Computed values

La4PtS7 (C2/m) by r2SCAN => real part of the relative permittivity at 633 nm 7.0, ε″(633 nm) 1.0
SrMg2Ga (P4/nmm) by r2SCAN => real part of the relative permittivity at 633 nm -12, ε″(633 nm) 20
CaAg2Ge (Cmc21) by r2SCAN => real part of the relative permittivity at 633 nm -0.90, ε″(633 nm) 23
NdB2C2 (P4/mbm) by r2SCAN => real part of the relative permittivity at 633 nm 0.78, ε″(633 nm) 5.6
Cu2Sb3 (R-3c) by r2SCAN => real part of the relative permittivity at 633 nm -29, ε″(633 nm) 23
Ba3Zn8 (Immm) by r2SCAN => real part of the relative permittivity at 633 nm -11, ε″(633 nm) 12
CaIrIn5 (P4/mmm) by r2SCAN => real part of the relative permittivity at 633 nm -8.6, ε″(633 nm) 22
CaZn2Ga4 (C2/m) by r2SCAN => real part of the relative permittivity at 633 nm -6.9, ε″(633 nm) 36
Sc2Ni2Zn3 (C2/m) by r2SCAN => real part of the relative permittivity at 633 nm -5.0, ε″(633 nm) 16
Ba3ScTe5 (P63/mcm) by r2SCAN+rVV10 => real part of the relative permittivity at 633 nm 8.3, ε″(633 nm) 1.5
La2IrZnC (P4/mmm) by r2SCAN => real part of the relative permittivity at 633 nm -7.3, ε″(633 nm) 15
YAg2In (Fm-3m) by r2SCAN => real part of the relative permittivity at 633 nm -0.50, ε″(633 nm) 24
AgCuHgSnS4 (I-4) by r2SCAN => real part of the relative permittivity at 633 nm 6.4, ε″(633 nm) 5.3
HfTiRuRh (P4mm) by r2SCAN => real part of the relative permittivity at 633 nm 7.0, ε″(633 nm) 16
ScGaAl (Immm) by r2SCAN => real part of the relative permittivity at 633 nm 0.83, ε″(633 nm) 21
LuPtGe (Pnma) by r2SCAN => real part of the relative permittivity at 633 nm 3.4, ε″(633 nm) 14